Computed values

Calculations on CsPH (#12) (on the lattice of CsAsH) with r2SCAN meta-GGA yield a shear modulus (Hill average) of 4.23 GPa, a Young's modulus (Hill average) of 10.68 GPa, a Poisson's ratio (Hill average) of 0.263, a longitudinal speed of sound in a polycrystal of 2.068 km/s and a transverse speed of sound in a polycrystal of 1.172 km/s. With PET-MAD-S 1.6 (machine-learned potential), we obtain for Nb2MgB6 (#191) a shear modulus (Hill average) of 179.8 GPa, a Young's modulus (Hill average) of 409.2 GPa, an elastic constant C11 of 457.0 GPa, an elastic constant C12 of 48.06 GPa, an elastic constant C13 of 90.12 GPa and an elastic constant C33 of 332.1 GPa. Calculations on MgCd4STe4 (#160) with PET-OMAD-S (machine-learned potential) yield a shear modulus (Hill average) of 12.84 GPa, a Young's modulus (Hill average) of 34.90 GPa, an elastic constant C11 of 61.63 GPa, an elastic constant C12 of 31.28 GPa, an elastic constant C13 of 29.25 GPa and an elastic constant C33 of 68.02 GPa. With PET-OMat-S (machine-learned potential), we obtain for Pt3Zr2Mg2 (#166) a shear modulus (Hill average) of 37.66 GPa, a Young's modulus (Hill average) of 101.5 GPa, an elastic constant C11 of 179.1 GPa, an elastic constant C12 of 111.4 GPa, an elastic constant C13 of 70.38 GPa and an elastic constant C33 of 152.9 GPa. With DFT (PBEsol), we obtain for NbRbO3 (#160) (remark: doubtful: the cell is unstable against strain in DFT) a shear modulus (Hill average) of 32.35 GPa, a Young's modulus (Hill average) of 88.08 GPa, an elastic constant C11 of 210.9 GPa, an elastic constant C12 of 72.36 GPa, an elastic constant C13 of 43.58 GPa and an elastic constant C33 of 213.5 GPa. Calculations on H2Cd2O3 (P-3m1) with BEEF-vdW yield a shear modulus (Hill average) of 15.93 GPa, a Young's modulus (Hill average) of 41.50 GPa, an elastic constant C11 of 102.2 GPa, an elastic constant C12 of 47.22 GPa and an elastic constant C13 of 10.17 GPa. Calculations on PdIrScB2 (#119) (on the lattice of ScIrCoB2) with MACE-MPA-0 (machine-learned potential) yield a shear modulus (Hill average) of 102.7 GPa, a Young's modulus (Hill average) of 282.8 GPa, an elastic constant C11 of 485.8 GPa, an elastic constant C12 of 418.2 GPa, an elastic constant C13 of 298.8 GPa and an elastic constant C33 of 461.5 GPa. Calculations on Cr2Nb5 (#166) with PET-OMat-S (machine-learned potential) yield a shear modulus (Hill average) of 25.15 GPa, a Young's modulus (Hill average) of 72.13 GPa, an elastic constant C11 of 214.1 GPa, an elastic constant C12 of 161.7 GPa, an elastic constant C13 of 167.4 GPa and an elastic constant C33 of 214.6 GPa.